Formula & Space group & Functional & Result \\
\hline
Gd3AlC & Pm-3m & DFT-r2SCAN & shortest Gd–C bond length 2.47 Å; shortest Gd–Al bond length 3.50 Å \\
ZnIn12Bi3 & P4/mmm & DFT-r2SCAN & In–In nearest-neighbor distance 3.16 Å; shortest Zn–In bond length 3.16 Å; shortest In–Bi bond length 3.29 Å \\
Pd3AuBi8 & R-3 & r²SCAN+rVV10 & shortest Pd–Bi bond length 2.77 Å; shortest Au–Bi bond length 2.87 Å \\
C22H24Cl2Cu2F2N4O12 & P-1 & r²SCAN+rVV10 & shortest O–Cl bond length 1.45 Å; shortest N–Cu bond length 1.87 Å \\
YSbAt6 & C2 & r²SCAN+rVV10 & shortest Sb–At bond length 3.11 Å; shortest Y–At bond length 3.11 Å \\
LaNiPdSbAs & P4/nmm & DFT-r2SCAN & shortest Ni–As bond length 2.43 Å; shortest Ni–Sb bond length 2.54 Å; shortest Pd–Sb bond length 2.68 Å; shortest La–As bond length 3.20 Å \\
CaMnRuO6 & P312 & r²SCAN+U & shortest Mn–O bond length 1.88 Å; shortest Ru–O bond length 1.91 Å; shortest Ca–O bond length 2.37 Å \\
TaFe2Pt9 & P4/mmm & DFT-r2SCAN & shortest Fe–Pt bond length 2.70 Å; Pt–Pt nearest-neighbor distance 2.76 Å; shortest Ta–Pt bond length 2.77 Å \\
La3CBr5 & P-1 & r²SCAN+rVV10 & C–C nearest-neighbor distance 1.41 Å; shortest La–C bond length 2.34 Å; shortest La–Br bond length 2.93 Å \\
Cs3NpPu2Se6 & C2/m & r²SCAN+rVV10 & shortest Pu–Se bond length 2.94 Å; shortest Np–Se bond length 2.96 Å; shortest Cs–Se bond length 3.58 Å \\
Rb2CeNpN4 & P2/m & DFT-r2SCAN & shortest Np–N bond length 2.07 Å; shortest Ce–N bond length 2.34 Å; shortest Rb–N bond length 3.00 Å \\
TaCoPd2 & Amm2 & DFT-r2SCAN & shortest Ta–Pd bond length 2.66 Å; Pd–Pd nearest-neighbor distance 2.68 Å; shortest Co–Pd bond length 2.69 Å; shortest Ta–Co bond length 2.72 Å \\
Na2BaMnCl8 & P2/m & r²SCAN+U+rVV10 & shortest Mn–Cl bond length 2.27 Å; shortest Na–Cl bond length 2.80 Å; shortest Ba–Cl bond length 3.10 Å \\
Gd2Pt & Pnma & DFT-r2SCAN & shortest Gd–Pt bond length 2.85 Å \\
CoPtSn4 & R-3m & DFT-r2SCAN & shortest Co–Sn bond length 2.63 Å; shortest Pt–Sn bond length 2.77 Å \\
LiTl3Se2 & C2/m & r²SCAN+rVV10 & shortest Li–Se bond length 2.58 Å; shortest Tl–Se bond length 2.98 Å \\
Mg6NiPd5 & Cmmm & DFT-r2SCAN & shortest Mg–Pd bond length 2.68 Å; shortest Mg–Ni bond length 2.69 Å \\
La5Fe2Bi & Fmmm & DFT-r2SCAN & Fe–Fe nearest-neighbor distance 2.51 Å; shortest La–Fe bond length 3.04 Å; shortest La–Bi bond length 3.44 Å \\
MoNi2Pd6 & C2/m & DFT-r2SCAN & shortest Ni–Pd bond length 2.61 Å; shortest Mo–Ni bond length 2.63 Å; Pd–Pd nearest-neighbor distance 2.68 Å \\
Nb8W & I4/mmm & DFT-r2SCAN & shortest Nb–W bond length 2.81 Å; Nb–Nb nearest-neighbor distance 2.85 Å \\
GdSb2 & Cmce & r²SCAN+rVV10 & Sb–Sb nearest-neighbor distance 2.83 Å; shortest Gd–Sb bond length 3.10 Å \\
ordered Sr0.5Ca0.5HCl & P4mm & DFT-r2SCAN & shortest Ca–H bond length 2.37 Å; shortest Sr–H bond length 2.45 Å; shortest Ca–Cl bond length 2.99 Å; shortest Sr–Cl bond length 3.01 Å \\
C16H13N3O4S2 & P-1 & r²SCAN+rVV10 & shortest C–H bond length 1.08 Å; shortest C–N bond length 1.30 Å; C–C nearest-neighbor distance 1.38 Å; shortest O–S bond length 1.44 Å \\
BaAcGa3O7 & Cmm2 & DFT-r2SCAN & shortest Ga–O bond length 1.80 Å; shortest Ac–O bond length 2.45 Å; shortest Ba–O bond length 2.69 Å \\